Calculated properties

Compound  Symmetry  Case  Functional  Remark  Result
Mo2Ru3  P-3m1  at 2.5 GPa  PBEsol  -  electronic density of states near the Fermi level (within about 0.2 eV) 0.972 states/eV per atom
Ti2HfN3  I4/mmm  (100) biaxial strain, ε = +2.4%  PBE  -  electronic density of states near the Fermi level (within about 0.2 eV) 0.376 states/eV per atom; elastic strain energy 18.48 meV atom⁻¹; average in-plane stress (σxx + σyy)/2 (tensile > 0) 11.58 GPa
WNbCN  Pmm2  (010) biaxial strain, ε = -1.5%  rev-vdW-DF2  -  electronic density of states near the Fermi level (within about 0.2 eV) 0.117 states/eV per atom; elastic strain energy 12.36 meV atom⁻¹; average in-plane stress (σxx + σyy)/2 (tensile > 0) -12.49 GPa
NiPtRu2Si4  Pm  -  WC  -  electronic density of states near the Fermi level (within about 0.2 eV) 0.273 states/eV per atom
V3C2F  P-4m2  -  r2SCAN  -  electronic density of states near the Fermi level (within about 0.2 eV) 0.556 states/eV per atom; spin polarization near the Fermi level 6.43 %; maximum local spin moment 1.267 Bohr magnetons
MoSnS4  -  freestanding sheet  PBEsol  -  electronic density of states near the Fermi level (within about 0.2 eV) 0.350 states/eV per atom
bcc gold  -  -  PBEsol  -  electronic density of states near the Fermi level (within about 0.2 eV) 0.284 states/eV per atom; mean magnitude of the group velocity on the Fermi surface 13.89 10⁵ m/s; elastic tensor component C11 172.9 GPa; elastic tensor component C12 183.7 GPa; elastic tensor component C44 78.68 GPa
Pb2Si3CGe4  R3m  -  PBE  -  electronic density of states near the Fermi level (within about 0.2 eV) 0.206 states/eV per atom
TiRuS4  Cmmm  at p = 2.5 GPa  PBE  -  electronic density of states near the Fermi level (within about 0.2 eV) 0.614 states/eV per atom
WTaC2  R-3m  -  RPBE  -  electronic density of states near the Fermi level (within about 0.2 eV) 0.384 states/eV per atom; mean magnitude of the group velocity on the Fermi surface 7.339 10⁵ m/s
C15 Ni2La  Fd-3m  (111) biaxial strain, ε = +1%  LDA  -  electronic density of states near the Fermi level (within about 0.2 eV) 0.574 states/eV per atom
A15 V3Ge  -  -  PBE  -  electronic density of states near the Fermi level (within about 0.2 eV) 1.482 states/eV per atom
NbYSe2Te2  P-6m2  at p = 2 GPa  r2SCAN+D3(BJ)  -  electronic density of states near the Fermi level (within about 0.2 eV) 0.883 states/eV per atom
Co6MoNb  P-6m2  -  vdW-DF2  -  electronic density of states near the Fermi level (within about 0.2 eV) 1.002 states/eV per atom
RuNiGe2  P4/mmm  +5.4% shear strain between [110] and [001]  PBEsol  -  electronic density of states near the Fermi level (within about 0.2 eV) 0.492 states/eV per atom; mean magnitude of the group velocity on the Fermi surface 4.216 10⁵ m/s; elastic strain energy 4.686 meV atom⁻¹; shearing stress 2.371 GPa
RhNi2  P-3m1  -  LDA  -  electronic density of states near the Fermi level (within about 0.2 eV) 1.901 states/eV per atom; mean magnitude of the group velocity on the Fermi surface 2.493 10⁵ m/s; spin polarization near the Fermi level -25.46 %; maximum local spin moment 0.581 Bohr magnetons
GaCo3N  Pm-3m  -  r2SCAN  -  electronic density of states near the Fermi level (within about 0.2 eV) 0.345 states/eV per atom; spin polarization near the Fermi level -47.53 %; maximum local spin moment 1.076 Bohr magnetons
Pt2PdCo3  P3m1  in the Co3PdNi2 lattice  r2SCAN  -  electronic density of states near the Fermi level (within about 0.2 eV) 0.683 states/eV per atom; spin polarization near the Fermi level -59.60 %; maximum local spin moment 1.970 Bohr magnetons
Ru2IrNi  P3m1  -  LDA  -  electronic density of states near the Fermi level (within about 0.2 eV) 1.049 states/eV per atom; mean magnitude of the group velocity on the Fermi surface 3.857 10⁵ m/s
CSi3  R3m  -  PBEsol  -  electronic density of states near the Fermi level (within about 0.2 eV) 0.215 states/eV per atom
W3Mn3B4  Amm2  +3% uniaxial strain along [001], other dimensions held  PBEsol  -  electronic density of states near the Fermi level (within about 0.2 eV) 0.564 states/eV per atom; spin polarization near the Fermi level 14.42 %; maximum local spin moment 1.976 Bohr magnetons; elastic strain energy 13.47 meV atom⁻¹; uniaxial stress (tension positive) 13.99 GPa
LaRu3Si2  P6/mmm  -  r2SCAN  doubtful: it relaxed to a cell whose proportions differ from the given one's by over 8%  electronic density of states near the Fermi level (within about 0.2 eV) 0.311 states/eV per atom
ordered Hf0.25Zr0.75N  C2/m  uniaxial strain ε = +1.6% along [010]  r2SCAN  -  electronic density of states near the Fermi level (within about 0.2 eV) 0.308 states/eV per atom; elastic strain energy 3.407 meV atom⁻¹; uniaxial stress (tension positive) 5.754 GPa
ordered Nb0.5Ta0.5O2  Cmmm  at p = 2 GPa  PBEsol  -  electronic density of states near the Fermi level (within about 0.2 eV) 0.498 states/eV per atom